Simulation summary

tantalum at the symmetric [1̄11] tilt boundary Σ13 (431) of bcc molybdenum (0.99 solute atoms per nm²) was studied in DFT-PBEsol (remark: the same calculation in r2SCAN missed its lab check), where its min. E_seg, E(most stable segregation site) − E(most stable site in bulk Mo) equals -0.21 eV.

Within PBE0-D3(BJ)//ωB97X-D3(BJ), gaseous Rh(OH)3 (name: trihydroxorhodium) is found to have a singlet–triplet electronic energy gap (E_T − E_S) of 0.42 eV.

Within optB88-vdW//rev-vdW-DF2, the reaction H2O* + Cl* → HCl* + OH* on Si-terminated C54-TiSi2(111) (remark: not checked against measurements) is found to have a ΔE_r (each adsorbed species calculated separately) of 0.25 eV.

The reaction AsH3(g) → AsH2* + H* (dissociative adsorption) at the two atoms of one dimer (bare As and bare As) on clean InAs(001)-β2(2×4) (the dimer is a top one, 2.96 nm² cell) was studied in r²SCAN+rVV10 (remark: not checked against measurements), where its binding energy before reaction (negative if bound) equals -0.55 eV and its reaction energy from separated reactants to product equals 0.05 eV.

amorphous InAlZnO with metal composition In:Al:Zn = 3:1:2 in atomic ratio was studied in DFT-r2SCAN (remark: a learned potential made the glass; not checked against measurements), where its mean effective mass of electrons equals 0.240 m_e, its high-frequency relative permittivity (ε_∞) equals 4.09 and its density equals 5.88 g/cm³.

Si-substituted perovskite SrTiO₃ (1 Si on Ti sites per 4 formula units) (stress-free, space group P4/m, pseudocubic axes a ≤ b ≤ c) was studied in r²SCAN+rVV10 (remark: this method missed its lab check; omits the quantum motion that keeps real SrTiO3 non-polar), where its a-axis soft-mode frequency equals 111 1/cm, its frequency of the b-polarised soft phonon equals 111 1/cm, its soft TO mode frequency for E ∥ c equals 154 1/cm, its relative contribution of the soft mode to the lattice dielectric constant along a equals 0.31, its b-axis soft-mode contribution normalized to the b-axis ionic dielectric constant equals 0.31 and its fractional soft-mode contribution to ε_ion along c equals 0.53.

Within r²SCAN ΔSCF on r²SCAN+rVV10 geometries, a C atom (in C9H23HfN3; bonded to 2 H, N and C; one of 2 alike) of the adsorbed product of the step O-Hf(NEtMe)3* + H → O-Hf(NEtMe)2(NMeCHMe)* + H2 (earlier: Hf(NEtMe)4 binds at O-H and loses NEtMe as HNEtMe) on OH-terminated α-cristobalite SiO₂(101) bearing 4.9 single Si–OH groups per square nanometer (coverage 0.61 per nm²) (remark: not checked against measurements; the product may have lower forms) is found to have a C 1s chemical shift referenced to the carbon atom bonded to 2 H, N and C in the free tetrakis(ethylmethylamido)hafnium molecule of -0.33 eV, an initial-state part of the C 1s shift (relative to C bonded to 2 H, N and C in gaseous Hf(NEtMe)4) of 0.37 eV and a final-state (screening) part of the C 1s shift (relative to C bonded to 2 H, N and C in gaseous Hf(NEtMe)4) of -0.70 eV.

Within CCSD(T)//ωB97X-D3(BJ), gaseous AlBr3(NHMe2) (name: tribromo(dimethylamine)aluminium) (remark: not checked against measurements) is found to have a vertical ionization potential of 10.06 eV, an adiabatic ionization energy (AIE) of 9.45 eV, an adiabatic EA of 0.02 eV and an anion vertical detachment energy of 1.74 eV.

Within LC-ωPBE-D3(BJ)/SMD//B3LYP-D4, the HF-assisted H₂O₂ oxidation of the Si-Si bond of the Si model cluster Si(SiH₃)₂(OH)-SiH₃ in aqueous solution (3 further explicit waters, etchant at 1 mol/L, its parts already together, one-step oxidation) (remark: this method missed its lab check) is found to have a largest free energy barrier at 25 °C measured from the reactants or any preceding minimum of 122.5 kJ/mol and a per-bond log10 TST rate (rate in s⁻¹) for 1 M preassociated etchant at T = 25 °C of -8.7.

Within PBEsol + Landauer transport, 8 F atoms per nm² between two CsCl-type RhAl(110) crystals (listed from the bottom up, close-packed rows parallel) (remark: the same calculation in r2SCAN missed its lab check on sharp joins of pure metals; an idealized interface; a lower structure may exist) is found to have a specific resistance (resistance × area) of 4.80 fΩ m², an average electron reflection coefficient of 66.9 % and a G/A (Landauer) of 0.1393 ×10¹⁵ S/m².

CHNH(a) → CH(a) + NH(a), IrAl(110), Al/Ir termination was studied in RPBE//rev-vdW-DF2 (remark: not checked against measurements), where its ΔE_r (each adsorbed species calculated separately) equals 0.31 eV.

Within DFT-r2SCAN, Co in an interstitial position in alpha-Al₂O₃ (R3̄c) (net spin 0 μB at charge +3 and 1 μB at charge +2, in a metastable form at charge +2) (remark: such energies were too low in their lab check) is found to have a vertical optical emission energy, conduction band to defect, charge +3 before capture of 3.90 eV, a vertical absorption energy for exciting an electron from the defect at charge +2 to the conduction band of 6.79 eV, a vertical emission energy for radiative capture of a hole by the defect in charge state +2 of 0.36 eV and a vertical excitation energy from the VBM to the defect level, initial charge state +3 of 3.25 eV.

an anatase cell of 12 TiO₂ units in which gallium replaces 2 of the titanium atoms and 1 oxygen atom is missing (lowest arrangement found, stress-free, space group C2/m) was studied in r²SCAN+rVV10 (remark: not checked against measurements), where its shortest unit-cell edge equals 3.688 Å, its intermediate unit-cell length equals 3.805 Å, its largest of the lattice constants a, b and c equals 9.810 Å, its V/Z equals 34.40 Å3 and its maximum displacement d_max from ideal sites equals 1.21 Å.

a free-standing (110) film of 4 cation layers cut from rutile (P42/mnm) SnO2 (in-plane lattice relaxed, with areas as cut, bare) was studied in one-shot HSE06 on r²SCAN+rVV10 orbitals and geometries (remark: not checked against measurements; a one-shot gap may be too wide; the k-mesh can miss a band edge), where its electron affinity averaged over both surfaces equals 6.21 eV and its computed bandgap (counting any surface states) equals 2.53 eV.

The reaction B-O + H2O → B-OH + H-O of one molecule with one B-O bond in borosilicate glass (Si₃₀B₈O₇₂ model, Si:B = 15:4) (at one 1.37 Å bond picked for a low product, with the attacked B bonded to 3 O, and the leaving O to 2 B at an angle of 130° to the bond, at the transition state) was studied in r²SCAN+rVV10 (remark: the glass is a bond-switching model), where its ν_imag (rest of the glass frozen) equals 1100 1/cm, its distance between the attacked B and the leaving O equals 1.65 Å, its B···O separation of the attacked centre and the guest molecule's O equals 1.54 Å, its d(O_molecule–H_transferred) equals 1.26 Å and its separation between the departing oxygen and the hydrogen being transferred equals 1.19 Å.

the reaction Ti(N(CH3)2)2(NH2)* → Ti(N(CH3)2)(NH2)* + N(CH3)2* on N/Ti-terminated TiN(100) was studied in harmonic transition-state theory on rev-vdW-DF2 (remark: this method missed its lab check on barriers), where its 200 °C forward rate constant, log10(k/s⁻¹) equals -3.3, its 300 °C forward rate constant, log10(k/s⁻¹) equals -0.6, its 400 °C forward rate constant, log10(k/s⁻¹) equals 1.3 and its common logarithm of the rate constant of the back reaction in s⁻¹ per site, at 300 °C and unit coverages equals 6.1.

regular network Al-O bond near the interface of a-In₃GaZn₂O₈ with an a-Al₂O₃ overlayer (0.0 Å into the amorphous Al2O3 from interface 1, total charge 0, reaction: among the atoms of Al-O + H2, a step that breaks In-O, In-O, Zn-O, O-Al, O-Al, Al-O and H-H and forms Ga-H, Ga-O, In-H, Zn-O, Zn-O, O-Al, O-H and Al-O) was studied in HISS + transition-state theory with a kT/h prefactor (remark: one path at one site in one model; a more direct path may be much lower; may include a change elsewhere in the stack; more than one step, with one saddle converged; not checked against measurements), where its log10 k_f (k_f in s⁻¹, ZPE-corrected) at 125 °C equals -21.2, its log10 k_f (k_f in s⁻¹, ZPE-corrected) at 400 °C equals -7.0, its decadic logarithm of the ZPVE-corrected rate constant of the reverse reaction in s⁻¹ at 125 °C equals -13.5 and its decadic logarithm of the ZPVE-corrected rate constant of the reverse reaction in s⁻¹ at 400 °C equals -2.5.

wurtzite ZnO with Mg on 33.3% of the cation sites (stress-free, one quasi-random Zn32Mg16O48 cell) was studied in r²SCAN+rVV10 (remark: not checked against measurements), where its static dielectric constant in the c-plane, strain-clamped equals 7.26 and its static relative permittivity ε_r along c at constant strain equals 8.22.

A free-standing (110) nanofilm (thickness 0.25 nm) of Cu (Fm3̄m) (2 atomic layers) was studied in DFT-r2SCAN, where its DOS at E_F equals 0.375 states/(eV atom).

Within PBEsol + Boltzmann transport with electron-phonon scattering, Heusler HfNi₂Sn (remark: the same calculation in r2SCAN missed its lab check) is found to have a ρ_ph(295 K) of 38.1 uOhm cm and a λ_mfp at 295 K, from ρλ/ρ_e-ph of 3.48 nm.

Within DFT-r2SCAN, an O atom (bonded to 2 In and 2 Ga; 3.69 Å from the defect) at an O vacancy (charge +2; the missing O was bonded to 3 In and 1 Zn; nearest metals Zn at 2.1 Å, In at 2.4 Å, In at 2.7 Å, In at 2.8 Å and Ga at 3.2 Å) in In-Ga-Zn oxide (amorphous, 4:1:1 metal atomic ratio) (remark: not checked against measurements; a learned potential made the glass; includes a lasting rearrangement of the glass; without the cell's charged background, about 0.2 eV higher per unit of positive charge; with the core hole its sign may differ) is found to have an initial-state O 1s core-level binding energy shift relative to the O average in the defect-free film of 0.07 eV and an initial-state O 1s core-level shift (CLS) from the same atom's binding energy in the pristine structure of 0.05 eV.

Within r²SCAN-D4//ωB97X-D3(BJ), gaseous Fe(OAc)2 (name: bis(acetato)iron) (remark: not checked against measurements) is found to have a vertical ionization potential of 7.93 eV, an adiabatic ionization energy (AIE) of 7.48 eV, an E(neutral) − E(anion) with both at the neutral equilibrium geometry of 0.53 eV, an adiabatic electron affinity (anion optimises to a rearranged structure) of 0.98 eV and a VDE of the rearranged anion of 2.17 eV.

Within RPBE on r²SCAN geometries, a Ti substitutional in Ru (P6₃/mmc) (remark: not checked against measurements) is found to have a dissolution energy of Ti, referenced to bulk Ti of -1.04 eV.

Tricarbonyl(2,3-dimethylbutadiene)ruthenium adsorbed on β-Si₃N₄(0001) surface terminated with 6.0 OH nm⁻² and 6.0 NH nm⁻² (1.50 nm² cell, gas at 10 Pa) was studied in transition-state theory on rev-vdW-DF2//r²SCAN+rVV10 (remark: not checked against measurements; the slab has a lower form), where its log10 of the equilibrium fractional coverage by the intact molecule at 250 °C, ignoring reactions equals -10.0.

A surface Ru atom (bonded to H, 6 Al and 4 Ru; level with the adsorbate-free surface's top heavy atom) beside reacted RuCp2 (split into C10H9Ru (on Al and Ru) and H (on Ru)) on clean RuAl(110) surface (coverage 1.00 per nm²) was studied in r²SCAN ΔSCF on r²SCAN+rVV10 geometries (remark: its lab check passed, but had no case like this; other products may be lower), where its Ru 3d5/2 binding energy shift relative to the substrate peak equals -0.07 eV, its Ru 3d5/2 CLS in the initial-state approximation, relative to the substrate peak equals 0.06 eV and its final-state contribution to the Ru 3d5/2 core-level shift relative to the substrate peak equals -0.13 eV.

solid Rh(C12H21Si)(C2H4)2 (C12H21Si has SMILES Cc1c(C)c([Si](C)(C)C)[c-](C)c1C) (molecular crystal, space group P-1, 2 formula units per primitive cell) was studied in PBE0-D4//rev-vdW-DF2 (remark: the same calculation in rev-vdW-DF2 missed its lab check on differences between like compounds), where its static sublimation energy without vibrational contributions equals 98.6 kJ/mol, its sublimation enthalpy at 298 K, estimated as the static lattice energy magnitude minus 2RT equals 93.6 kJ/mol and its D4 term of the sublimation energy excluding zero-point and thermal effects equals 114.9 kJ/mol.

Within optB88-vdW//rev-vdW-DF2, the reaction Rh(C2H4)* → Rh* + C2H4* on Si-terminated MnP-type RhSi(011) (axes b < a < c) (remark: the same calculation in rev-vdW-DF2 missed its lab check) is found to have an activation energy (E_a) relative to the adsorbed reactant state of 1.25 eV.

Slip by 1/2[1-10] on (110) in BeSe (F-43m) was studied in DFT-r2SCAN (remark: not checked against measurements), where its unstable stacking-fault energy, relaxed only along the normal equals 1558 mJ/m², its u_max/u_slip on the γ-line, with relaxation only perpendicular to the slip plane equals 0.5 and its maximum restoring stress, relaxation along the plane normal only equals 15.85 GPa.

Within RPBE//rev-vdW-DF2, BH₂N(CH₃)₂* → N(CH₃)₂* + BH₂* on W(110) (remark: not checked against measurements) is found to have a ΔE_r (each adsorbed species calculated separately) of 0.38 eV.

Na on the Al site in ordered In₀.₇₅Al₀.₂₅As (P4̄3m) (an ordered alloy) was studied in r²SCAN+rVV10, where its Na–As nearest-neighbour bond length for charge 0 equals 2.78 Å, its distance of the Na atom from the lattice site, charge 0 equals 0.59 Å, its Na–As nearest-neighbour bond length for charge -1 equals 2.73 Å and its distance of the Na atom from the lattice site, charge -1 equals 0.54 Å.

Within DFT-r2SCAN, a Si dangling bond (backed by three N) with added Cl near the interface of SiO2 on Si3N4 (2.0 Å into the amorphous Si3N4 from interface 1) (remark: one site in one model; shallow levels aren't counted; a lower structure may be missing) is found to have a stable charge state across the a-Si₃N₄ band gap of 0.00 e.

a proton bound to O at the 180° domain wall on (11-20) in R3c LiNbO3 (the Y wall, charge +1, defect at (0.625, 0.875, 0.25) of the non-polar parent's rhombohedral cell, one defect per 82 Å² of wall) was studied in r²SCAN+rVV10 (remark: not checked against measurements; uncorrected for its images' field, which can attract the wall), where its defect-to-DW binding energy (positive means attraction) equals 0.114 eV and its absolute difference in defect energy between the two domains equals 0.016 eV.